Calculated properties

RPA+rSE@PBEsol//r²SCAN+rVV10 gives H$_2$O on amorphous InGaZnO$_4$ with 6.9 OH/nm² (non-dissociative adsorption, θ = 0.86 nm⁻²) (remark: not checked against measurements; one small patch, and a learned potential made the glass; the surface is metastable, as it has a lower form) a ΔE$_{ads}$ (negative means binding) of -1.01 eV.
rev-vdW-DF2//r²SCAN+rVV10 gives the reaction O-[C3H9Si]* + Si2Cl6 → O-Si(SiCl3)Cl2* + [C3H9Si]Cl at a full inhibitor layer of (dimethylamino)trimethylsilane (bound by SiMe3(NMe2) + H* → SiC3H9* + C2H7N; 2.8 per nm²), less one molecule per cell, on amorphous SiO$_2$ surface bearing 4.1 OH groups per nm² (1.45 nm² surface unit cell) (remark: not checked against measurements; a higher saddle may lie on the way; one patch of a glass that a learned potential made; the slab has a lower form) a saddle-point energy relative to the isolated reactants of 1.92 eV and a barrier height measured from the adsorbed state of 2.43 eV.